Simulation summary

- β-Ga2O3 (space group C2/m), Zn on Ga's site, tetrahedral Ga site, charge -1, no free-carrier scattering, 1e20 defects/cm³, averaged over directions: r²SCAN + T-matrix and Boltzmann transport (remark: this method missed its lab check on dopants that give free carriers; the defect's scattering is probably a little low) lattice thermal conductivity at 300 K with a boundary scattering length of 20 nm 5.86 W/mK, lattice thermal conductivity at 300 K with a boundary scattering length of 100 nm 9.60 W/mK, lattice thermal conductivity at 300 K with a boundary scattering length of 1000 nm 14.6 W/mK
- a-In-Zn-O (cation ratio In:Zn = 1:1), metal atom (of those within 4 Å) whose 1s level changes most at an O vacancy (charge +2): r2SCAN (remark: such values missed their lab check; a learned potential made the glass; some sites include a lasting rearrangement of the glass) absolute ⁶⁷Zn C_Q (mean of 9 sites where that metal is Zn) 36.6 MHz, 9-site minimum of the magnitude of C_Q = eQV_zz/h for Zn-67 where the atom in question is Zn 10.1 MHz, ⁶⁷Zn C_Q magnitude (max of 9 Zn sites) 54.9 MHz, standard deviation (1σ) of the magnitude of the ⁶⁷Zn quadrupolar coupling constant C_Q over 9 Zn sites 17.5 MHz, size of the quadrupole coupling C_Q of ⁶⁷Zn (mean over the 3 sites where it's bonded to 3 O) 53.8 MHz, size of the quadrupole coupling C_Q of ⁶⁷Zn (mean over the 6 sites where it's bonded to 4 O) 27.9 MHz
- GeHF + Cl⁻ channel of DEA to gaseous GeHFCl: B2GP-PLYP-D3(BJ)//ωB97X-D3(BJ) (remark: not checked against measurements) thermochemical reaction threshold ΔE(0 K) -0.95 eV
- unsupported 7-cation-layer HfO2 (100) slab cleaved from the tetragonal P42/nmc phase, indexed on a 3.6 × 3.6 × 5.2 Å cell, bare: HSE06 on r²SCAN+rVV10 geometries (remark: this method missed its lab check; the k-mesh can miss a band edge) ionization energy from the bulk VBM averaged over both surfaces 6.83 eV
- gas-phase dissociative ionization e⁻ + BBr3(OMe2) → BBr3⁺ + Me2O + 2 e⁻: r²SCAN-D4//ωB97X-D3(BJ) (remark: not checked against measurements) thermochemical reaction threshold ΔE(0 K) 10.63 eV
- dissociation of adsorbed C2H2 into adsorbed CHC and H on Rh(111): rev-vdW-DF2 (remark: not checked against measurements) reaction energy relative to isolated adsorbed species, without coadsorbate interactions 0.27 eV
- gaseous 1-C6H12, name: 1-hexene: r²SCAN-D4//ωB97X-D3(BJ) adiabatic ionization potential 8.82 eV
- first transition state in the aqueous cleavage of the Ge-Ge bond of Ge(GeH3)(OH)2-GeH3 (a cluster model of germanium) by HF, 3 further explicit waters, etchant at 1 mol/L, associative path; at this point: Ge-F forms and 2 H transfers: ωB97M-V/SMD//B3LYP-D4 Wiberg bond index (WBI) for the Ge-Ge bond to the departing group 0.94, IAO partial charge of the central Ge 0.93 e, IAO atomic charge on the departing Ge atom 0.27 e, Wiberg index for the partially formed Ge-F bond 0.11
- W on Ta's site in amorphous Ni50Ta50, mean over sites: r2SCAN (remark: a learned potential made the glass) net Bader charge of W -0.29 e, VB(W) 17.8 Å3, magnetic moment of W 0.0 μ_B, nearest-neighbor distance of W 2.48 angstrom
- SiGe (space group F-43m) doped with 2.2×10²⁰ cm⁻³ Sb occupying 0.926% of the Si sublattice, ordered alloy, periodic array of neutral dopants, at the undoped r2SCAN lattice, no spin-orbit coupling: LAK on r²SCAN geometries (remark: not checked against measurements) VBM shift upon doping, with host-core alignment -0.012 eV, unfolded spectral weight of the valence band maximum 100 %, antimony character of the valence band edge 0.7 %, EC(doped) − EC(undoped) with the host cores aligned -0.023 eV, remaining spectral weight at the bottom of the conduction band 99 %, Sb contribution to the conduction band minimum 1.9 %
- dissociative ionization of gaseous ZrH4 into ZrH3 + H⁺ + 2 e⁻ by electron impact: r²SCAN-D4//ωB97X-D3(BJ) (remark: not checked against measurements) thermochemical reaction threshold ΔE(0 K) 16.59 eV
- gaseous ZnEt2(SMe2), name: (dimethyl sulfide)diethylzinc: ωB97M-V//ωB97X-D3(BJ) (remark: more diffuse functions might bind the anion more; the ion is at best metastable) proportion of Zn 4s character in the extra electron's orbital at the fragmented anion geometry 25 %, proportion of C 2p character in the extra electron's orbital at the fragmented anion geometry 12 %, proportion of C 2s character in the extra electron's orbital at the fragmented anion geometry 7 %, excess-electron MO character beyond the occupied free-atom AO shells in the dissociated anion 52 %, RMS radius of the excess-electron orbital in the fragmented anion 3.0 angstrom
- quartz (O2Si) (space group P3_221, #154), C-for-O substitution paired with a B-for-Si substitution, charge 0, spin 1/2, about C1 symmetry, nucleus: B with 2 O at 1.35 to 1.36 Å and 1 C at 1.55 Å, part of the defect, 1.55 Å from the atom with the most spin: HSE06 ¹¹B quadrupolar coupling constant CQ 4.10 MHz, electric field gradient asymmetry parameter 0.35, ∫(ρ↑ − ρ↓) dV over the atom's Voronoi cell 0.011 electrons, s-orbital spin population in the atom's PAW sphere -0.006 electrons, PAW-sphere p spin population of the atom -0.008 electrons
- Si2N2O (space group Cmc21), F on O's site, charge +1, atom: N with 3 Si at 1.68 to 1.75 Å, 2.7 Å from the defect: PBEsol ΔSCF on r²SCAN geometries (remark: such values missed their lab check) EB(N 1s) − EB(N 1s, perfect crystal) 0.99 eV
- bare Cu(111), reaction SiH4 → SiH3* + H*, 0.88 nm² cell: rev-vdW-DF2//r²SCAN+rVV10 (remark: not checked against measurements) energy of the adsorbed products relative to the separated reactants -0.70 eV
- anyuiite (AuPb2), r2SCAN structure: r²SCAN + Boltzmann transport with a constant mean free path (remark: this method missed its lab check; the bands' parts of the mean Hall coefficient nearly cancel, so unequal scattering could change even its sign) single-band carrier concentration at 295 K from the absolute value of the mean RH 6.76 ×10²² cm⁻³, carrier Hall mobility normalised to a mean free path of 1 nm at 295 K 0.614 cm²/Vs